First-principles data

[r2SCAN] Ti3RhN (space group Cmcm), V_Ti⁰, Ti-rich chemical potential, lattice site 4c, frac. coords. [0, 0.05, 0.25]: defect formation energy = 3.73 eV
[r2SCAN] breyite (calcium metasilicate) (space group P-1), V_O⁰, O-rich chemical potentials, position 2i, (x, y, z) = (0.25, 0.9, 0.61): defect formation energy = 5.84 eV
[r2SCAN] La4Si2O7Se3 (space group I41/amd), neutral O vacancy, site 32i at 0.12 0.11 0.04, O-rich: defect formation energy = 5.94 eV
[r2SCAN+U] SrCr2O4 (space group Pmmn), V_O⁰, in the oxygen-rich limit, 4e position at fractional coordinates 0.25, 0.58, 0.17: defect formation energy = 5.57 eV